{"formula": "tetragonal double perovskite GaSr2SbO6", "xc": "DFT (r2SCAN)", "mean Bader charge on strontium atoms [e]": 1.63, "mean Bader charge on gallium atoms [e]": 2.06, "mean Bader charge on antimony atoms [e]": 3.08, "mean Bader charge on oxygen atoms [e]": -1.40}